amorphous HfO2 after Cl-for-OH substitution at 3.3 nm⁻², from an initial OH coverage of 6.7 nm⁻² (lateral cell area of 1.20 nm²) was studied in r²SCAN+rVV10 (remark: a rebuilt layer, which a real surface needn't reach; one patch of a glass that a learned potential made), where its avg. Bader partial charge prior to modification, surface Hf binding 1 added Cl equals 2.71 e, its post-modification mean Bader charge of surface Hf bound to 1 added Cl equals 2.68 e, its average backbond length to O before the modification for surface Hf bound to 1 of the added Cl (intact backbonds only) equals 2.148 Å and its post-modification average Hf–O back-bond distance (unbroken bonds) at surface Hf sites with 1 added Cl equals 2.164 Å.

Within r²SCAN+rVV10, Br-substituted, OH-terminated amorphous InGaZnO4 (rearranged, 1.7 OH nm⁻² replaced) (lateral cell area of 1.16 nm²) (remark: one patch of a glass that a learned potential made) is found to have an avg. Bader partial charge prior to modification, surface In binding 1 added Br of 1.98 e, a post-modification mean Bader charge of surface In bound to 1 added Br of 1.89 e, an average backbond length to O before the modification for surface In bound to 1 of the added Br (intact backbonds only) of 2.209 Å and a post-modification average In–O back-bond distance (unbroken bonds) at surface In sites with 1 added Br of 2.217 Å.

β-Si3N4(0001) carrying OH at 6.0 per nm² and NH at 6.0 per nm², with 0.7 OH per nm² converted to Cl (lateral cell area of 1.50 nm²) was studied in r²SCAN+rVV10 (remark: the starting surface has a lower form), where its avg. Bader partial charge prior to modification, surface Si binding 1 added Cl equals 3.25 e, its post-modification mean Bader charge of surface Si bound to 1 added Cl equals 3.18 e, its average backbond length to N before the modification for surface Si bound to 1 of the added Cl (intact backbonds only) equals 1.724 Å and its post-modification average Si–N back-bond distance (unbroken bonds) at surface Si sites with 1 added Cl equals 1.714 Å.

Within r²SCAN+rVV10, AlN(10-10) + 19.4 H/nm² (adsorbed on the bare surface) (lateral cell area of 0.93 nm²) (remark: a rebuilt layer, which a real surface needn't reach) is found to have an avg. Bader partial charge prior to modification, surface Al binding 1 added H of 2.43 e, a post-modification mean Bader charge of surface Al bound to 1 added H of 2.45 e, an average backbond length to N before the modification for surface Al bound to 1 of the added H (intact backbonds only) of 1.810 Å and a post-modification average Al–N back-bond distance (unbroken bonds) at surface Al sites with 1 added H of 1.897 Å.

α-quartz SiO2(0001) with 9.7 geminal silanols per nm², after adsorbing 1.4 HF per nm² (1.44 nm² cell) was studied in r²SCAN+rVV10, where its mean Bader charge before the modification, lifted surface O bonded to 1 H of the added atoms equals -1.50 e and its mean net Bader charge after modification, lifted surface O atoms bonded to 1 added H atoms equals -1.19 e.

Within r²SCAN+rVV10, Si(110)-H surface with 6.4 nm⁻² of additional adsorbed H on top of one H per top Si atom (lateral cell area of 1.25 nm²) (remark: a rebuilt layer, which a real surface needn't reach) is found to have an avg. Bader partial charge prior to modification, surface Si binding 1 added H of 0.26 e, a post-modification mean Bader charge of surface Si bound to 1 added H of 0.95 e, an initial mean bond distance to back-bonded Si neighbors, intact bonds, for surface Si that takes up 1 added H of 2.351 Å and a post-modification average Si–Si back-bond distance (unbroken bonds) at surface Si sites with 1 added H of 2.347 Å.

Within r²SCAN+rVV10, a rearranged form of fluorinated rutile TiO2(110), with terminal F and bridging F, after replacing 1.7 O per nm² by 2 F each (lateral cell area of 1.15 nm²) (remark: a rebuilt layer, which a real surface needn't reach; sensitive to the slab's thickness) is found to have a mean Bader charge before the modification, lifted surface Ti bonded to 2 F of the added atoms of 2.41 e, a mean net Bader charge after modification, lifted surface Ti atoms bonded to 2 added F atoms of 2.51 e, a mean length of the intact back bonds to F, O before the modification (lifted surface Ti bonded to 2 F of the added atoms) of 1.983 Å and a mean length of the intact back bonds to F, O after the modification (lifted surface Ti bonded to 2 F of the added atoms) of 1.952 Å.

a rearranged form of fluorinated wurtzite ZnO(10-10), with F, after adsorbing 6.0 HF per nm² (1.34 nm² cell) was studied in r²SCAN+rVV10 (remark: a rebuilt layer, which a real surface needn't reach), where its avg. Bader partial charge prior to modification, surface O binding 1 added H equals -1.27 e, its post-modification mean Bader charge of surface O bound to 1 added H equals -1.25 e, its average backbond length to Zn before the modification for surface O bound to 1 of the added H (intact backbonds only) equals 1.968 Å and its post-modification average O–Zn back-bond distance (unbroken bonds) at surface O sites with 1 added H equals 1.985 Å.

Within r²SCAN+rVV10, Al(110) + 26.7 H/nm² (adsorbed on the bare surface) (lateral cell area of 0.90 nm²) (remark: a rebuilt layer, which a real surface needn't reach) is found to have a mean Bader charge before the modification, lifted surface Al bonded to 6 H of the added atoms of -0.07 e, a mean net Bader charge after modification, lifted surface Al atoms bonded to 6 added H atoms of 2.36 e, a pre-modification mean bond distance of intact back bonds to Al for lifted surface Al coordinated by 6 added H of 2.820 Å and an avg. d(Al–Al) of intact backbonds after modification (lifted surface Al bound to 6 added H) of 2.820 Å.

Cu(100) + 15.8 Br/nm² (adsorbed on the bare surface) (lateral cell area of 1.01 nm²) was studied in r²SCAN+rVV10 (remark: a rebuilt layer, which a real surface needn't reach), where its avg. Bader partial charge prior to modification, surface Cu binding 2 added Br equals -0.02 e, its post-modification mean Bader charge of surface Cu bound to 2 added Br equals 0.27 e, its initial mean bond distance to back-bonded Cu neighbors, intact bonds, for surface Cu that takes up 2 added Br equals 2.493 Å and its post-modification average Cu–Cu back-bond distance (unbroken bonds) at surface Cu sites with 2 added Br equals 2.540 Å.